CdPbSTe [R3m], on the lattice of CdHgSTe by LDA (remark: doubtful) → electron effective mass m* 0.54 m₀
Cu₂InScO₄ [P312, no. 149] by PBE+U → electron effective mass m* 0.53 m₀
fluorite TiO₂ [Fm-3m, no. 225] by PBE → electron effective mass m* 0.71 m₀; vs experiment: TiO2 (anatase, I41/amd): electron mass = 1 m_e (smallest effective mass, slightly oxygen-deficient)
Ba₄GaTaO₈ [C2/m, no. 12] by PBE (remark: doubtful) → electron effective mass m* 1.40 m₀
alpha-Si₃N₄ [P31c, no. 159], ε_biax = +1.5% in the (0001) plane, all other strains zero by GFN1-xTB (tight binding) → electron effective mass m* 0.82 m₀; vs experiment: Si3N4 (amorphous): electron mass = 0.5 m_e (film, approximate value)
SnPtS₄ [P2/m, no. 10], ε_biax = +2% in the (001) plane, all other strains zero by PBE+D3(BJ) → electron effective mass m* 0.51 m₀
3R-MoSe2 [R3m], +0.75% biaxial strain in the (0001) plane by LDA → electron effective mass m* 0.56 m₀; vs experiment: MoSe2 (P63/mmc): electron mass = 0.8 m_e (monolayer)
SnGeSe₂, atomically thin sheet, biaxial in-plane strain ε = +4.8% by PBE → electron effective mass m* 0.28 m₀
cubic PbHfO₃ [Pm-3m, no. 221] by revPBE → electron effective mass m* 0.28 m₀
Pb₂SnTiO₆ [Fm-3m, no. 225] by PBE → electron effective mass m* 0.29 m₀
ScGe₂SbTe₅ [P3m1, no. 156] by LDA (remark: doubtful) → electron effective mass m* 0.26 m₀
Li₄Br₃Cl [Pm-3m, no. 221], [001], [110] shear strain component = +3.38% by r2SCAN → electron effective mass m* 0.39 m₀
Ba2TiPbO6 [Fm-3m] by optB88-vdW (remark: doubtful) → electron effective mass m* 0.35 m₀
Mg₄ZnO₅ [Immm, no. 71] by PBE+D3 → electron effective mass m* 0.33 m₀
Mo₂SSe₃, atomically thin sheet, biaxial in-plane strain ε = +0.75% by GFN1-xTB (tight binding) → electron effective mass m* 0.57 m₀
AuSbSSe [R3m, no. 160] by LAK → electron effective mass m* 0.25 m₀
B2 RbCl, +1% biaxial strain parallel to (110) by PBEsol → electron effective mass m* 0.36 m₀; vs experiment: unstrained RbCl (phase not stated): electron mass = 1.03 m_e (polaron mass, at 5 K or lower, cyclotron resonance)
Sc₃AlO₆ [R-3, no. 148] by PBE → electron effective mass m* 2.57 m₀
BaSrTi₂O₆ [P4/mmm, no. 123] by PBE → electron effective mass m* 0.59 m₀
In3P2As [Imm2] by r2SCAN+D3(BJ) → electron effective mass m* 0.05 m₀
NaLiB₂O₄ [I-4, no. 82] by PBE+D3(BJ) (remark: doubtful: the cell isn't fully relaxed) → electron effective mass m* 0.64 m₀
Cu₂GaAlO₄ [P-3m1, no. 164], +1% uniaxial strain parallel to [0001] by PBEsol → electron effective mass m* 0.53 m₀
Sc₅In₂N₇ [I4/mmm, no. 139] by RPBE (remark: doubtful: the gap is so narrow that the bands may be inverted) → electron effective mass m* 0.24 m₀
In4TeSeS2, sheet, +2% uniaxial strain in its plane, at right angles to a shortest lattice vector by PBEsol → electron effective mass m* 0.20 m₀